Q: What does PET-MAD, on a structure that it relaxed and DFT didn't give for the (110) surface of B2 RhGa (Pm3̄m)?
A: The oxygen adatom adsorption energy E_ad predicted by an ML potential on its own relaxed structure is 0.64 eV, the MLIP adsorption energy of CO (MLIP-relaxed structure) is -1.66 eV and the ΔE_O* − ΔE_CO* (ML potential, structure optimized with the same potential) is 2.30 eV.

Task: estimate the PET-MAD, on a structure that it relaxed and DFT didn't result for the (0001) surface of Rh₂PdPt (R3m).
Answer: oxygen adatom adsorption energy E_ad predicted by an ML potential on its own relaxed structure 1.48 eV, MLIP adsorption energy of OH (MLIP-relaxed structure) 0.51 eV and ΔE_O* − ΔE_OH* (ML potential, structure optimized with the same potential) 0.97 eV

Task: estimate the learned potential, on a structure that it relaxed and DFT didn't result for the (0001) surface of WPd₂Pt₂ (R3̄m).
Answer: oxygen adatom adsorption energy E_ad predicted by an ML potential on its own relaxed structure 1.33 eV, MLIP adsorption energy of OOH (MLIP-relaxed structure) 3.99 eV and ΔE_O* − ΔE_OOH* (ML potential, structure optimized with the same potential) -2.66 eV

Q: What does PET-MAD, on a structure that it relaxed and DFT didn't give for the (201) surface of RhIr₂Te₄Se₂ (C2/m)?
A: The oxygen adatom adsorption energy E_ad predicted by an ML potential on its own relaxed structure is 1.65 eV, the MLIP adsorption energy of OH (MLIP-relaxed structure) is 0.07 eV and the ΔE_O* − ΔE_OH* (ML potential, structure optimized with the same potential) is 1.57 eV.

Q: What does PET-MAD, on a structure that it relaxed and DFT didn't give for the (111) surface of L12 TiPt3 (Pm-3m)?
A: The oxygen adatom adsorption energy E_ad predicted by an ML potential on its own relaxed structure is -0.30 eV, the MLIP adsorption energy of CO (MLIP-relaxed structure) is -1.42 eV and the ΔE_O* − ΔE_CO* (ML potential, structure optimized with the same potential) is 1.12 eV.

Q: What does learned potential, on a structure that it relaxed and DFT didn't give for the (100) surface of PdAsSe (P2₁3)?
A: The oxygen adatom adsorption energy E_ad predicted by an ML potential on its own relaxed structure is 1.52 eV, the MLIP adsorption energy of OOH (MLIP-relaxed structure) is 3.76 eV and the ΔE_O* − ΔE_OOH* (ML potential, structure optimized with the same potential) is -2.24 eV.

Task: estimate the learned potential, on a structure that it relaxed and DFT didn't result for the (0001) surface of β-As2Te3 (R-3m).
Answer: oxygen adatom adsorption energy E_ad predicted by an ML potential on its own relaxed structure 1.95 eV, MLIP adsorption energy of OOH (MLIP-relaxed structure) 5.10 eV and ΔE_O* − ΔE_OOH* (ML potential, structure optimized with the same potential) -3.15 eV

Q: What does PET-MAD, on a structure that it relaxed and DFT didn't give for the (121) surface of Pd4Sn (I4/m)?
A: The oxygen adatom adsorption energy E_ad predicted by an ML potential on its own relaxed structure is 1.38 eV, the MLIP adsorption energy of OH (MLIP-relaxed structure) is 0.33 eV and the ΔE_O* − ΔE_OH* (ML potential, structure optimized with the same potential) is 1.05 eV.